DFT results

Crystal; Case; Functional; Remark; Result
amorphous SiO2 with 4.1 OH/nm²; Si(NCO)4 adsorbed, 1.45 nm² supercell, gas pressure 10 Pa; transition-state theory on ωB97M-V//r2SCAN+rVV10; "not checked against measurements; one patch of a glass that a learned potential made; the reference surface relaxed to a lower form; the slab has a lower form"; log10 of the equilibrium fractional coverage by the intact molecule, ignoring reactions (250 °C) -5.2
bare (111) face of copper; "bis(ethylcyclopentadienyl)ruthenium adsorbed on a full inhibitor layer of acetylacetone (enol) (bound by Hacac → C5H7O2* + ½ H2; 2.7 per nm²), less one molecule per cell,, 1.48 nm² supercell, gas pressure 10 Pa"; transition-state theory on rev-vdW-DF2//r2SCAN+rVV10; "not checked against measurements; the inhibitors move aside, over an unknown barrier; with estimated vibrations"; log10 of the equilibrium fractional coverage by the intact molecule, ignoring reactions (250 °C) -7.7
amorphous Al2O3 with 7.2 OH/nm²; "bis(ethylcyclopentadienyl)ruthenium adsorbed on a full inhibitor layer of (dimethylamino)trimethylsilane (bound by SiMe3(NMe2) + H* → SiC3H9* + C2H7N; 2.7 per nm²), 1.11 nm² supercell, gas pressure 10 Pa"; transition-state theory on r2SCAN+rVV10; "not checked against measurements; one patch of a glass that a learned potential made; the slab has a lower form; with estimated vibrations"; log10 of the equilibrium fractional coverage by the intact molecule, ignoring reactions (250 °C) -7.9
bare W(110); "(cyclopentadienyl)tris(dimethylamido)hafnium adsorbed on a full inhibitor layer of CF3COOH (bound by CF3COOH → C2OF3* + O* + ½ H2; 3.4 per nm²), less one molecule per cell,, 1.48 nm² cell, gas at 10 Pa"; transition-state theory on optB88-vdW//r2SCAN+rVV10; "not checked against measurements; with estimated vibrations"; log10 of the equilibrium fractional coverage by the intact molecule, ignoring reactions (250 °C) -4.2
clean TiN (100) facet; "tricarbonyl(trimethylenemethane)ruthenium adsorbed on a full inhibitor layer of methanethiol (bound by MeSH → CH3S* + ½ H2; 6.2 per nm²), less one molecule per cell,, 1.78 nm² supercell, gas pressure 10 Pa"; transition-state theory on rev-vdW-DF2//r2SCAN+rVV10; "not checked against measurements; with estimated vibrations"; log10 of the equilibrium fractional coverage by the intact molecule, ignoring reactions (250 °C) -13.0
hydroxylated monoclinic ZrO2(-111) with 4.5 bridging OH nm⁻²; "MoO2Cl2 adsorbed on a full inhibitor layer of butanethiol (bound by BuSH + OH* → C4H9S* + H2O; 3.0 per nm²), less one molecule per cell,, 1.33 nm² supercell, gas pressure 10 Pa"; transition-state theory on r2SCAN+rVV10; "not checked against measurements; with estimated vibrations"; log10 of the equilibrium fractional coverage by the intact molecule, ignoring reactions (400 °C) 0.0
bare (0001) face of ruthenium; butylamine adsorbed, 1.01 nm² supercell, gas pressure 10 Pa; transition-state theory on r2SCAN+rVV10; -; log10 of the equilibrium fractional coverage by the intact molecule, ignoring reactions (250 °C) 0.0
a-MoO3 with 4.1 OH/nm² (Mo native oxide model); "tetrakis(dimethylamido)hafnium adsorbed on a full inhibitor layer of butanethiol (bound by BuSH + OH* → C4H9S* + H2O; 4.1 per nm²), less one molecule per cell,, 1.46 nm² supercell, gas pressure 10 Pa"; transition-state theory on optB88-vdW//r2SCAN+rVV10; "not checked against measurements; one patch of a glass that a learned potential made; with estimated vibrations"; log10 of the equilibrium fractional coverage by the intact molecule, ignoring reactions (250 °C) -3.1